Simulation summary

A Ga atom (bonded to 3 O and 1 H; to 4 O without the defect; 1.80 Å from the defect) at an O vacancy holding one H (charge +1; as H on metal; the missing O was bonded to 2 Ga and 1 Zn; nearest metals Ga at 1.8 Å, Ga at 1.9 Å, Zn at 2.6 Å, Zn at 3.0 Å and Zn at 3.2 Å) in amorphous InGaZnO₄ with a low mass density of 5.24 g cm⁻³ was studied in LAK on r²SCAN geometries (remark: such values missed their lab check; a learned potential made the glass), where its ⁷¹Ga quadrupole coupling constant (C_Q) equals 34.2 MHz.